First-principles data

Compound, Space group, System, Functional, Result
Li2MnGeSe4, I-42m, -, DFT-PBEsol, volume 23.1 Å³ per atom
MoCo3SiGe3, P1, pressurized to 5 GPa, DFT-r2SCAN, density of states within about 0.2 eV of the Fermi level 0.749 states/eV per atom